First-principles data

| Formula | Case | Functional | Remark | Nuclear quadrupole coupling constant C_Q of ¹⁷O [MHz] |
|---|---|---|---|---|
| amorphous InGaZnO4 of low density (5.24 g/cm³) | O atom (bonded to 3 In; to 3 In and 1 Zn without the defect; 3.31 Å from the defect) at an O vacancy holding one H (charge +1; as H on metal; the missing O was bonded to 2 Ga and 1 Zn; nearest metals Ga at 1.8 Å, Ga at 2.1 Å, Zn at 2.7 Å, In at 3.6 Å and In at 3.9 Å) | LAK on r2SCAN geometries | such values missed their lab check; a learned potential made the glass | 4.63 |
| amorphous InGaZnO_x (In/Ga/Zn molar ratio 3/1/2) | O atom (bonded to 2 In and 1 Ga at 1.84 to 2.14 Å), defect-free, quenched sample 2 | HSE06 on r2SCAN geometries | such values missed their lab check; a learned potential made the glass | 5.30 |